Simulation summary

CaMg2Bi2 (P-3m1)
functional: DFT-PBEsol
C13: 21.47 GPa
C33: 62.27 GPa
C44: 26.17 GPa
νH: 0.241
polycrystalline P-wave velocity: 3.508 km/s
vt (polycrystal): 2.050 km/s

anatase titanium dioxide (I4_1/amd), (001)-plane biaxial strain: +1%
functional: DFT-PBEsol
computed Eg (direct): 2.357 eV
experiment: unstrained TiO2 (anatase, I41/amd): smallest direct gap = 3.5 eV